DFT results

r²SCAN run on low-density amorphous InGaZnO4 (5.24 g/cm³), O atom (neighbours Ga at 1.81 Å (which has 4 O), Zn at 1.93 Å (5 O), In at 2.20 Å (4 O); 2.78 Å from the defect) at interstitial H (charge -1; as H on metal; nearest metals In at 1.8 Å, In at 2.8 Å, Ga at 3.0 Å, Zn at 3.2 Å and In at 3.3 Å) (remark: such values missed their lab check; a learned potential made the glass; usually not the lowest form at this charge; includes a lasting rearrangement of the glass) finished: ¹⁷O C_Q = 4.27 MHz, EFG asymmetry parameter η = 0.78
r²SCAN run on a-In–Ga–Zn–O with cation ratio In:Ga:Zn = 2:1:1, O atom (bonded to 3 In and 1 Zn; 3.83 Å from the defect) at interstitial H (charge +1; as a hydroxyl; nearest metals Ga at 2.5 Å, Zn at 2.6 Å, In at 2.7 Å, Zn at 2.8 Å and In at 3.0 Å) (remark: such values missed their lab check; a learned potential made the glass; includes a lasting rearrangement of the glass; the sign means little, as η is near 1) finished: ¹⁷O C_Q = 1.70 MHz, EFG asymmetry parameter η = 0.93
r²SCAN run on amorphous In-Zn-O with In:Zn = 1:3, O atom (bonded to 4 Zn; 3.18 Å from the defect) at an O vacancy holding one H (charge +1; as H on metal; the missing O was bonded to 1 In and 3 Zn; nearest metals Zn at 1.9 Å, Zn at 1.9 Å, Zn at 2.5 Å, In at 2.7 Å and In at 3.3 Å) (remark: such values missed their lab check; a learned potential made the glass; the structure isn't a minimum in HSE06) finished: ¹⁷O C_Q = 2.63 MHz, EFG asymmetry parameter η = 0.53